At the EV93 level, intermetallic Ni₃Fe₂Co₂ [Imm2] shows a computed band gap of 0.00 eV.
At the PBEsol+DMFT level, HRhS₂ [Pmn2₁] shows a largest lasting moment of a d shell in the paramagnet of 0.030 μB and a largest instantaneous moment of a d shell of 1.172 μB.
According to GW (G0W0 from HSE06), ZnTiO3 [Pnma] has a computed band gap of 4.07 eV. Measurements on ZnTiO3 (R-3) find a band gap of 3.1 eV.
At the OFR2 level, C₇H₇ClO₄ [P1̄] (pressure: 0.5 GPa) (remark: doubtful) shows a hole mass (harmonic mean over directions) of 4.712 m_e.